Simulation summary

DFT-r2SCAN predicts that monoclinic Y2MnFeO6 (space group P21/c, #14) (remark: without scattering by electrons or spins) has a κph,a (300 K, r2SCAN BTE) of 3.96 W/(m K), a component of the lattice thermal conductivity tensor along b at 300 K (DFT-r2SCAN, BTE) of 3.62 W/(m K), a c-axis lattice thermal conductivity at 300 K from the Boltzmann transport equation with r2SCAN of 4.60 W/(m K), an isotropic average of the lattice thermal conductivity tensor at 300 K without isotopic disorder (phonon Boltzmann equation, r2SCAN meta-GGA) of 4.08 W/(m K) and a largest eigenvalue of κ_lat (r2SCAN, phonon BTE, T = 300 K) of 4.70 W/(m K).
TASK gives AlSb a calculated TASK lowest direct band gap minus fundamental band gap of 0.95 eV.
r²SCAN+rVV10 predicts that tetragonal AgAlSiTe4 (space group I-4, #82) has a formation energy of -0.27 eV/atom.
DFT-r2SCAN predicts that Pt5ZnAs (space group P4/mmm) has a crystal density of 16.89 g/cm3, an energy relative to competing phases of -3 meV atom⁻¹, an atomization energy per atom of 5.03 eV/atom and a N(EF) of 0.46 per eV per atom.
DFT-r2SCAN predicts that Ti5VC3 (space group C2/m) has a crystal density of 4.72 g/cm3, an energy relative to competing phases of 69 meV atom⁻¹, an atomization energy per atom of 6.35 eV/atom and a N(EF) of 0.51 per eV per atom.
PBEsol, with the gap widened to HSE06's predicts that spinel CdAl2Se4 has an ε∞ (scissor-corrected to the HSE06 gap) of 6.9 and a static dielectric constant ε0 with a scissor correction to the HSE06 gap of 11.7.
perturbation theory (r²SCAN) gives rocksalt ScN (space group Fm-3m, #225) an ion-clamped dielectric constant passed to AMSET of 10.2.
r²SCAN+U, quasi-harmonic to first order predicts that trigonal Mg2Ni2Ta2O9 (space group P-3c1, #165) has a r2SCAN+U mean linear CTE at 300 K of 8.1 ppm/K, a mean αL (r²SCAN+U, 300–1000 K) of 9.58 ppm/K, a mean Grüneisen coefficient at 300 K using Hubbard-corrected r2SCAN of 1.44 and a (∂p/∂T)_V (300 K, r2SCAN+U) of 4.20 MPa/K.
r²SCAN with spin-orbit coupling gives rhombohedral ordered Cd0.8Zn0.2S (space group R3m, #160) a r2SCAN Rashba fraction of the CBM spin texture of 0.00 % and a valley splitting at the valence band maximum (r2SCAN) of 0.000 meV.
r²SCAN+rVV10 gives the (211) face of orthorhombic BaAg (space group Pnma, #62) a γ_surf of 0.60 J/m2.
MPB, on r²SCAN with the gap of HSE06 predicts that orthorhombic BeSiN2 has a minimum pitch between two waveguides at 1310 nm of 2074 nm.
DFT-r2SCAN gives cubic Pd2MnIn (space group Fm-3m, #225) (remark: the magnetic order is undecided) a magnetization M of 1.11 μ_B/atom.